## molybdenum dinitride in P6$_3$/mmc
PET-OMat-S (machine-learned potential) results
cell volume per atom: 9.6 Å³ per atom

## C$_2$CuNa in P4/mmm
PBEsol results
cell volume per atom: 17.0 Å³ per atom

## Hg$_3$K$_6$O in C2/m
MACE-MPA-0 (machine-learned potential) results
cell volume per atom: 40.4 Å³ per atom

## Zr2Ir3Ga2 in R-3m
r2SCAN results
cell volume per atom: 17.5 Å³ per atom

## Al$_4$CuTi$_5$ in P4/mmm
PET-OMat-S (machine-learned potential) results
cell volume per atom: 15.8 Å³ per atom

## AgCsO$_2$ in C2/c
PBEsol results
cell volume per atom: 24.0 Å³ per atom

## BeCdS$_4$Zn$_2$ in P3m1
PET-OMat-S (machine-learned potential) results
cell volume per atom: 20.1 Å³ per atom

## PbSe$_4$Sn$_3$ in Cmmm
HISS+SOC results
cell volume per atom: 27.4 Å³ per atom